Compound  Space group  Case  Theory  Remark  Mean atomic volume [Å³/atom]
tetragonal Mo5W4Al  P4/mmm  -  r2SCAN+D3(BJ)-ATM  -  15.6
CsCl-type PdIn  -  under biaxial strain of +1.5% in the (111) plane  vdW-DF-cx  -  17.8
tetragonal Pr2Fe2O3Se2  I4/mmm  under biaxial strain of +1.5% in the (001) plane  PET-OMat-S (machine-learned potential)  -  18.0
monoclinic In2F3  C2/m  under biaxial strain of -0.75% in the (001) plane  SevenNet-l3i5 (machine-learned potential)  -  19.5
rhombohedral AuAgO2  R-3m  -  DFT-r2SCAN  -  15.2
rhombohedral VPt2S6  R-3  (10-10)-layered antiferromagnetic order  r2SCAN+rVV10  -  18.6
tetragonal Ag2TcFCl5  I4mm  -  SevenNet-0 (machine-learned potential)  doubtful: it relaxed to a cell whose proportions differ from the given one's by over 8%  27.3
L12 Ni3In  -  -  DFT-HSE06  -  12.9